formula; space group; functional; D(E) averaged from about 0.2 eV below to about 0.2 eV above EF [states/eV per atom]; Fermi-surface average of vF [10⁵ m/s]
Heusler TiAlRu2; Fm-3m; GGA-PBE; 0.878; 3.373